Calculated properties

With r2SCAN, we obtain for one Cl atom replacing one O atom in a-InGaZnO$_4$ (O site with d(O–Zn) = 1.97 Å and d(O–In) = 2.06, 2.20, 2.21 Å in the defect-free cell) (remark: a learned potential made the glass; not checked against measurements; one site in one model) a (+/−) defect level below the bottom of the conduction band of -0.63 eV.